Computed values

| formula | symmetry | system | functional | remark | result |
|---|---|---|---|---|---|
| Ta2Sn3SSe9 | P1 | neutral vacancy on the Se sublattice (site 1 of 9), 30-atom supercell | LDA | - | calculated energy separation between the highest filled and lowest empty states 0.000 eV |
| SrLaSi4 | I-4m2 | neutral vacancy on the Sr sublattice, supercell size: 30 atoms, reference: pure elements | r²SCAN | doubtful | energy of formation 3.12 eV |
| YV2Pd9 | P4/mmm | - | r²SCAN | - | N(E) within ~0.4 eV of EF 0.754 states/eV per atom; spin polarization near the Fermi level 60.15 %; largest local magnetic moment (spin contribution) 1.399 μB |
| SrMg8Zn4 | I4/mmm | neutral interstitial N, supercell size: 52 atoms, reference: pure elements | PBEsol | - | energy of formation -1.44 eV |
| PuNiC2 | Amm2 | S incorporated on the C sublattice, x_S = 25% | TM | doubtful: the average over energy may be far from the value at the Fermi level itself, and can even change the other way | N(E) within ~0.4 eV of EF 1.010 states/eV per atom |
| TiAg2 | P6/mmm | (10-11) surface plane, film 8.9 angstroms in thickness | HSE06 | - | N(E) within ~0.2 eV of EF 0.712 states/eV per atom |
| BiGaO3 | Cm | - | rSCAN | - | hole conductivity effective mass (directional harmonic mean) 1.022 m0 |
| Zn12SiGe5O24 | P1 | - | r²SCAN | - | ΔEf -1.83 eV atom⁻¹ |
| Ta2NbWS8 | P3m1 | neutral vacancy on the W sublattice, 48-atom supercell | r2SCAN+rVV10 | doubtful: the cells may differ in a second way, such as a distortion that only some of them made, so their differences needn't come from the stated change | N(E) within ~0.4 eV of EF 0.595 states/eV per atom |
| V3Ru | Cmcm | - | r²SCAN | - | cell volume per atom 13.2 Å3/atom |
| Hf4TiN5 | I4/m | (100) surface, 14.1 Å film | HSE06 | doubtful: it includes the strain energy of another functional's geometry | E_surf 2.06 J/m² |
| Ta2Nb3CN4 | P-6m2 | Zr incorporated on the Nb sublattice (site 2 of 2), 1 of 12 replaced | LDA | doubtful: it includes the strain energy of another functional's geometry | substitution energy E_sub -0.26 eV |
| Hf2PtSe3Te3 | Cm | sheet, layer count 2 | HSE12s | doubtful: the cells may differ in a second way, such as a distortion that only some of them made, so their differences needn't come from the stated change | calculated bandgap 0.77 eV |
| Pt2Bi3Te | P-3 | - | AM05 | - | N(E) within ~0.4 eV of EF 0.466 states/eV per atom |
| Sr2RhPtN | P4/mmm | - | LDA | - | N(E) within ~0.4 eV of EF 0.430 states/eV per atom |
| In2Ga2Se5Te | Cm | sheet, layer count 2 | HSE06+D3(BJ) | - | calculated bandgap 0.30 eV |
| Zr4AsS5 | C2/m | - | PBEsol | - | cell volume per atom 20.9 Å3/atom |
| ZnMn3O7 | R-3 | Ag incorporated on the Zn sublattice, 1 of 4 replaced | PBEsol | not the ground state | substitution energy E_sub 3.36 eV |
| ZrTi5Pt4Ni2 | Pm | - | HSE06 | - | calculated bandgap 0.00 eV |
| Ba3In2As4 | C2/m | - | r2SCAN+SOC | doubtful: it includes the strain energy of another functional's geometry | ΔEf -1.05 eV atom⁻¹ |
| MgNi4Ag4 | I4/mmm | - | BEEF-vdW | - | net magnetic moment μ 0.10 μ_B/atom |
| Cd3Se2Te | Imm2 | (0 1 0) surface plane, film 13.2 angstroms in thickness | HSE06 | - | calculated minimum vertical band gap 1.761 eV |
| HfTa2NbC4 | R3m | - | PET-OMAD-S (machine-learned potential) | - | lowest zone-center optical phonon frequency (negative if imaginary) 93.21 cm⁻¹ |
| WPt6Ni | P4/mmm | neutral vacancy on the Pt sublattice (next to 8 Pt and 4 W), 32-atom supercell | PBEsol | doubtful | net magnetic moment of the simulation cell (spin only) 1.359 μB |